Crystal & Case & Theory & Remark & Mean Br-Nb ICOHP (added Br bonded to 3 Nb) [eV] & Mean Br-Nb bond order ICOBI (added Br bonded to 3 Nb) \\
\hline
initially bare Nb(110), after adsorbing 6.5 Br per nm² & 0.92 nm² cell & r²SCAN+rVV10 & from a provisional projection & -2.09 & 0.33 \\